[LDA] GeSi6C (Amm2): N(E) within ~0.4 eV of EF = 0.118 states/eV per atom